V_O in amorphous In-Sn-O (In:Sn = 1:1 at. ratio), averaged over sites | HSE06 (relaxed in HSE06) (remark: a learned potential made the glass; not checked against measurements; the RPA puts such levels lower in energy; some of its traps are shallow in r2SCAN, and may ionise in a larger cell) | (+2/0) defect level below the bottom of the conduction band -0.36 eV | (+2/0) charge transition level below the conduction band minimum, after any downhill hop in each charge state -0.47 eV | +2/0 transition level below the conduction band, with both charges kept at one site -0.11 eV
a single Zr adatom on θ-TaN(0001), with a full layer of NH in the places of the next N | transition-state theory on rev-vdW-DF2 (remark: the same calculation in r2SCAN+rVV10 missed its lab check on barriers; it has partly or wholly broken a bond of the surface; an idealized termination; the prefactor is assumed, and may be tenfold off) | hopping rate per path in the easiest direction at 25 °C 5.5e-13 s⁻¹ | hopping rate per path in the easiest direction at 100 °C 7.5e-08 s⁻¹ | hopping rate per path in the easiest direction at 250 °C 0.058 s⁻¹ | hopping rate per path in the easiest direction at 400 °C 110 s⁻¹
AlN, Al-site Na (Na_Al), charge 0, spin 1, about Cs symmetry, nucleus: N with 4 Al at 1.87 to 1.90 Å, 2.85 Å from the atom with the most spin, mean of 2 alike | r2SCAN on HSE06 geometries | ¹⁴N nuclear quadrupole coupling constant -0.09 MHz | Voronoi spin population of the atom 0.055 electrons
a shorted capacitor of wurtzite Zn0.67Mg0.33O (0001) between N-ended ZrN(111) electrodes, 8 cation planes thick, ordered alloy with zigzag chains of the rarer cation, rock-salt ZrN strained to fit the film, abrupt single-domain model | r2SCAN+rVV10 (remark: not checked against measurements) | bulk ⟨Δz⟩ (mean out-of-plane polar cation–anion offset) 0.61 Å
amorphous phase of In-Ga-Zn-O with 5:1:6 cation stoichiometry, O atom (bonded to 1 In and 3 Zn; 3.19 Å from the defect) at interstitial H (charge -1; as H on metal; nearest metals Zn at 1.6 Å, In at 2.0 Å, In at 3.3 Å, In at 3.3 Å and Zn at 3.4 Å) | r2SCAN (remark: such values missed their lab check; a learned potential made the glass; usually not the lowest form at this charge; the sign means little, as η is near 1) | nuclear quadrupole coupling constant C_Q of ¹⁷O -1.83 MHz | electric-field-gradient (EFG) asymmetry η 0.98
hydrogenated amorphous silicon carbide (SiC:H) with 42% H (modelled as Si40C44H60), reaction Si-CH3 + CH3OH → Si-OCH3 + CH4 of one molecule with one Si-CH3 bond, at one 1.89 Å bond picked as typical, with the attacked Si bonded to 4 C, and the leaving C to 3 H and 1 Si at angles of 111°, 111° and 112° to the bond | r2SCAN+rVV10 (remark: the glass is a bond-switching model) | zero-point energy correction to the pre-reaction complex energy (relative to the free gas and the empty glass) 0.10 eV | zero-point energy correction to the transition-state energy relative to the free gas and the empty glass -0.05 eV | reaction zero-point correction ΔZPE (vs. free gas and empty glass, by-product outgassed) 0.00 eV
MoS2 (2H polytype, P63/mmc) containing 7.7×10²⁰ Sb atoms per cm³ on 2.08% of its S lattice sites, layered crystal in bulk form, neutral dopant superlattice, r2SCAN+rVV10 cell parameters of the undoped host, SOC excluded | LAK on r2SCAN+rVV10 geometries (remark: the same calculation in HSE06 missed its lab check) | computed Eg(doped) − Eg(undoped), taken between host-like band edges -0.085 eV
otherwise adsorbate-free InN(10-10) surface, reaction Ga(CH3)3(g) + NH2* → NH(Ga(CH3)2)* + CH4(g) (exchange with a surface group; the two bonds swap partners) at a surface In atom, co-adsorbed H on an adjacent N, slab supercell with 1.61 nm² surface area per side | r2SCAN+rVV10 (remark: the surface rearranged as it relaxed) | ZPE(TS) − ZPE(adsorbed state) -0.13 eV | zero-point energy correction to the transition-state energy relative to the separated reactants -0.09 eV | ΔZPE_ads before reaction 0.04 eV | ΔZPE of reaction (separated reactants → separated products) -0.04 eV
CHC-precovered Ir(211) (3.7 CHC per nm²) with adsorbed CN, in-plane cell area 1.09 nm² | rev-vdW-DF2 (remark: the search may have missed a lower arrangement of the layer) | net atoms-in-molecules (AIM) charge of the adsorbate -0.53 e | change in work function due to adsorption 0.45 eV | highest adsorbate normal-mode frequency (harmonic approximation) 1900 1/cm
m-HfO2, W–Y defect pair (W_Hf–Y_Hf), charge -1, spin 1, about C1 symmetry, nucleus: O with 2 Hf at 2.04 to 2.10 Å and 1 W at 2.07 Å, 2.07 Å from the atom with the most spin | r2SCAN on HSE06 geometries | oxygen-17 quadrupole coupling constant (QCC) -2.79 MHz | Voronoi spin population of the atom 0.084 electrons
amorphous Ga2O3, O atom (bonded to 3 Ga at 1.85 to 2.05 Å), defect-free, melt-quenched sample 8 | r2SCAN (remark: such values missed their lab check; a learned potential made the glass) | nuclear quadrupole coupling constant C_Q of ¹⁷O 6.12 MHz | electric-field-gradient (EFG) asymmetry η 0.69
hydroxylated α-cristobalite SiO2(101) (single silanols, 4.9 OH/nm²), O atom (in C4H13N2O3Si; bonded to O and Si) of the adsorbed product of the step O-SiH(NMe2)2* + O3 → O-Si(NMe2)2(OOOH)* (earlier: SiH(NMe2)3 binds at O-H and loses NMe2 as HNMe2), areal coverage of 0.61 per square nanometer | r2SCAN ΔSCF on r2SCAN+rVV10 geometries (remark: its lab check passed, but had no case like this; the product may have lower forms) | ΔBE_initial(O 1s) vs. substrate peak 1.15 eV
ClF3 adsorbed on hydroxylated wurtzite ZnO(0001), with 5.6 bridging OH per nm², coverage 0.92 per nm², reacted: split into F2Cl (on O and Zn) and F (on Zn), 1 Cl-F bond opened | RPBE-D3//r2SCAN+rVV10 (remark: not checked against measurements; the slab has an unscreened polarization field; other products may be lower) | reaction energy for chemisorption from the gas, with reaction at the surface (negative = exothermic) -3.53 eV
ordered Hf0.5Zr0.5O2 (space group Pc, no. 7), W–H defect pair (W_Hf–H_i), net magnetization 1 μB (q = -2), 0 μB (q = -3), metastable geometry for q = -3 | HISS (remark: this method missed its lab check) | (-2/-3) defect level above the top of the valence band 6.08 eV | (-2/-3) defect level below the bottom of the conduction band 0.41 eV
clean Ru(0001), band of the antisymmetric deformation of CH3 bonded to Al (2 modes per cell) at the reacting site after the step AlMe3 → AlMe2* + Me*, in-plane cell area of 1.0 nm² | r2SCAN+rVV10 (remark: such values missed their lab check in r2SCAN+rVV10; the product may have lower forms) | minimum harmonic wavenumber among the band's modes 1428 1/cm | highest harmonic normal-mode frequency within the band 1439 1/cm
Ta3N5 (space group Cmcm), Sr on Ta's site, on the 4c site with 6 N neighbours at a mean 2.08 Å | r2SCAN | unpaired electron count at charge +1 0.0 | unpaired electron count at charge 0 1 | unpaired electron count at charge -1 0.0 | unpaired electron count at charge -3 0.0